gaseous Sc(NMe2)2(OH), name: bis(dimethylamido)(hydroxo)scandium
functional: ωB97M-V//ωB97X-D3(BJ)
Sc 4s weight in the excess-electron MO of the relaxed anion: 37 %
Sc 3d weight in the excess-electron MO of the relaxed anion: 28 %
excess-electron MO fraction outside the free atoms' occupied AO shells (optimized anion): 30 %
RMS orbital radius of the additional electron in the relaxed negative ion: 2.7 angstrom